{"compound": "aqueous-phase oxidative attack of H₂O₂ on the Ge–Ge bond of a Ge(GeH₃)₂F-GeH₃ cluster representing germanium", "system": "microsolvated by 3 additional H2O, c(etchant) = 1 mol/L, oxidation in multiple steps", "method": "r2SCAN-D4/SMD//B3LYP-D4", "remark": "this method missed its lab check; the change with temperature is unreliable; ωB97M-V's barriers for Ge and SiGe are far above those from measured etch rates", "log10 of the per-bond transition state theory rate in s⁻¹ at 80 °C in 1 M etchant": -1.7}
{"compound": "wet chemical oxidation of the Si-Ge bond in SiGe (cluster model Si(OH)₃-GeH₃) by HO₂⁻ in water", "system": "microsolvated by 3 additional H2O, c(etchant) = 1 mol/L, oxidation in multiple steps", "method": "PBE0-D3(BJ)/SMD//B3LYP-D4", "remark": "this method missed its lab check; the change with temperature is unreliable; ωB97M-V's barriers for Ge and SiGe are far above those from measured etch rates", "log10 of the per-bond transition state theory rate in s⁻¹ at 80 °C in 1 M etchant": 5.9}
{"compound": "the aqueous cleavage of the Si-Si bond of SiH(SiH3)F-SiH3 (a cluster model of silicon) by OH⁻", "system": "3 further explicit waters, etchant at 1 mol/L, associative path", "method": "ωB97M-V/C-PCM//B3LYP-D4", "remark": "this method missed its lab check; the change with temperature is unreliable; rough, as its top isn't a saddle", "log10 of the per-bond transition state theory rate in s⁻¹ at 80 °C in 1 M etchant": 6.0}
{"compound": "aqueous-phase oxidative attack of H₂O₂ on the Ge–Ge bond of a GeH(GeH₃)₂-GeH₃ cluster representing germanium", "system": "one-step oxidation pathway at c_etchant = 1 M, model with 3 additional explicit H₂O", "method": "r2SCAN-D4/SMD//B3LYP-D4", "remark": "this method missed its lab check; the change with temperature is unreliable; B3LYP-D4 and ωB97M-V disagree, so the saddle may be misplaced; ωB97M-V's barriers for Ge and SiGe are far above those from measured etch rates", "log10 of the per-bond transition state theory rate in s⁻¹ at 80 °C in 1 M etchant": -4.7}
{"compound": "acid hydrolysis of the Si–C bond in the low-k organosilicate cluster model Si(CH₃)₂(OH)-CH₃ by aqueous H₃O⁺", "system": "with 3 extra water molecules treated explicitly, 1 mol L⁻¹ etchant, via a dissociative pathway", "method": "ωB97M-V/C-PCM//B3LYP-D4", "remark": "this method missed its lab check; the change with temperature is unreliable; probably too high, as the hydronium must stay beside the bond", "log10 of the per-bond transition state theory rate in s⁻¹ at 80 °C in 1 M etchant": -12.2, "log10 of the per-bond transition state theory rate in s⁻¹ at 160 °C in 1 M etchant": -9.3}
{"compound": "aqueous-phase reaction in which the HO₂⁻ anion oxidizes the Si-H bond of a Si(SiH₃)₃-H cluster used to model silicon", "system": "microsolvated by 3 additional H2O, c(etchant) = 1 mol/L, oxidation in multiple steps", "method": "PBE0-D3(BJ)/SMD//B3LYP-D4", "remark": "this method missed its lab check; the change with temperature is unreliable", "log10 of the per-bond transition state theory rate in s⁻¹ at 80 °C in 1 M etchant": 0.2}
{"compound": "aqueous cleavage of the Sn-O bond of Sn(OH)3-OGa(OH)2(H2O) (a cluster model of an oxide of In, Ga, Zn or Sn, such as IGZO or ITO) by F⁻", "system": "3 additional explicit water molecules, 1 M etchant, pathway in which the metal first binds the incoming group", "method": "PBE0-D3(BJ)/SMD//B3LYP-D4", "remark": "this method missed its lab check; the change with temperature is unreliable; the metal has fewer neighbors than in many solids, so may react far more easily than its film; the metal may hold too few waters; ωB97M-V's barriers on metals are below measured ones; forms with a further bridge, which can be much lower, were left out", "log10 of the per-bond transition state theory rate in s⁻¹ at 80 °C in 1 M etchant": 6.3}
{"compound": "aqueous cleavage of the P-O bond of PO(OH)2-OSi(OH)3 (a cluster model of phosphosilicate glass) by water (helped by H3PO4)", "system": "3 added explicit waters, c(etchant) = 1 mol/L, along the associative path", "method": "r2SCAN-D4/SMD//B3LYP-D4", "remark": "this method missed its lab check; the change with temperature is unreliable", "log10 of the per-bond transition state theory rate in s⁻¹ at 80 °C in 1 M etchant": -2.5, "log10 of the per-bond transition state theory rate in s⁻¹ at 160 °C in 1 M etchant": -0.9}
{"compound": "HF-mediated Si–N bond cleavage in the Si(NH₂)₃-NH₂ cluster model of SiN_x in water", "system": "3 added explicit waters, c(etchant) = 1 mol/L, along the associative path", "method": "PBE0-D3(BJ)/SMD//B3LYP-D4", "remark": "this method missed its lab check; the change with temperature is unreliable; ωB97M-V's Si-N barriers are far below those from measured etch rates", "log10 of the per-bond transition state theory rate in s⁻¹ at 80 °C in 1 M etchant": 10.0}
{"compound": "hydrolytic Si–O cleavage facilitated by aqueous ethylenediamine in a Si(OSiH₃)₂F-OSiH₃ cluster representing SiO₂", "system": "3 added explicit waters, c(etchant) = 1 mol/L, along the associative path", "method": "PBE0-D3(BJ)/SMD//B3LYP-D4", "remark": "this method missed its lab check; the change with temperature is unreliable", "log10 of the per-bond transition state theory rate in s⁻¹ at 80 °C in 1 M etchant": 4.5}
{"compound": "rupture of the Si–N bond of SiF₃-N(SiH₃)₂ (a molecular model of silicon nitride) by the OH⁻ anion together with the N(CH₃)₄⁺ cation in water", "system": "with 3 extra water molecules treated explicitly, 1 mol L⁻¹ preassembled etchant, via an associative pathway", "method": "PBE0-D3(BJ)/SMD//B3LYP-D4", "remark": "this method missed its lab check; the change with temperature is unreliable; ωB97M-V's Si-N barriers are far below those from measured etch rates", "base-10 logarithm of the per-bond Eyring rate in s⁻¹ at 80 °C and a pre-associated etchant concentration of 1 mol L⁻¹": 1.4}
{"compound": "oxidation of the Si-Si bond in the silicon cluster model SiH₂F-SiH₃ by H₂O₂ in aqueous solution", "system": "microsolvated by 3 additional H2O, c(etchant) = 1 mol/L, oxidation in multiple steps", "method": "r2SCAN-D4/SMD//B3LYP-D4", "remark": "this method missed its lab check; the change with temperature is unreliable", "log10 of the per-bond transition state theory rate in s⁻¹ at 80 °C in 1 M etchant": 5.7}
{"compound": "hydrolytic cleavage of Si–H by liquid water in the Si(GeH₃)(OH)₂–H cluster representing SiGe", "system": "in neat water with 3 additional explicit waters, associative route", "method": "ωB97M-V/C-PCM//B3LYP-D4", "remark": "this method missed its lab check; the change with temperature is unreliable", "log10(k_Eyring/s⁻¹) per bond at 80 °C in pure water": -3.7, "log10(k_Eyring/s⁻¹) per bond at 160 °C in pure water": -2.2}
{"compound": "aqueous-phase oxidation of Si(GeH₃)₂F-GeH₃ (a model cluster for SiGe) with H₂O₂ at the Si-Ge bond", "system": "microsolvated by 3 additional H2O, c(etchant) = 1 mol/L, oxidation in multiple steps", "method": "r2SCAN-D4/SMD//B3LYP-D4", "remark": "this method missed its lab check; the change with temperature is unreliable; ωB97M-V's barriers for Ge and SiGe are far above those from measured etch rates", "log10 of the per-bond transition state theory rate in s⁻¹ at 80 °C in 1 M etchant": 3.3}
{"compound": "Sn–O bond cleavage in Sn(OH)₃-OSn(OH)₃ (a cluster model of SnO₂) by OH⁻ in aqueous solution", "system": "with 2 extra water molecules treated explicitly, 1 mol L⁻¹ etchant, via hydrolysis", "method": "r2SCAN-D4/SMD//B3LYP-D4", "remark": "this method missed its lab check; the change with temperature is unreliable; the metal has fewer neighbors than in many solids, so may react far more easily than its film; the metal may hold too few waters; ωB97M-V's barriers on metals are below measured ones; forms with a further bridge, which can be much lower, were left out", "log10 of the per-bond transition state theory rate in s⁻¹ at 80 °C in 1 M etchant": 6.0}
{"compound": "breaking of the Ga-O bond by HCl(aq) in gallium silicate modeled as the cluster Ga(OH)₂(H₂O)-OSi(OH)₃", "system": "with 3 extra waters treated explicitly, 1 mol L⁻¹ preassembled etchant, metal first coordinates the incoming group", "method": "r2SCAN-D4/SMD//B3LYP-D4", "remark": "this method missed its lab check; the change with temperature is unreliable; the metal has fewer neighbors than in many solids, so may react far more easily than its film; the metal may hold too few waters; ωB97M-V's barriers on metals are below measured ones; forms with a further bridge, which can be much lower, were left out", "base-10 logarithm of the per-bond Eyring rate in s⁻¹ at 80 °C and a pre-associated etchant concentration of 1 mol L⁻¹": 8.4}